First-principles data

Co2NbAl [P63/mmc], (11-23) surface; DFT-r2SCAN; electron work function: 4.10 eV
MgWN2 [P21/m], (111) surface; DFT-r2SCAN; electron work function: 2.97 eV